At the r2SCAN meta-GGA level, Ga₂Y₆Se₉S₃ (space group P1) shows an excess enthalpy over a mechanical mixture of Cmc21 Y₃GaS₆ and Cmc21 Y₃GaSe₆ of 2.968 meV atom⁻¹.